First-principles data

At the DFT-r2SCAN level, NiOsSi [P-62m] shows a net moment of 0.00 μB/atom.
According to DFT-r2SCAN, Ge6Mn6Nb [Immm] has a net moment of 1.05 μB/atom.